1. low-density amorphous InGaZnO$_4$ (5.53 g/cm³), Ga atom (bonded to 5 O at 1.86 to 2.13 Å), no defects, quench #3: LAK on r²SCAN geometries (remark: such values missed their lab check; a learned potential made the glass) quadrupole coupling C_Q of ⁷¹Ga 16.0 MHz